Computed values

Crystal	Space group	Functional	Volume [Å³/atom]
As4B3Ga3Sb2	No. 156	TM	19.4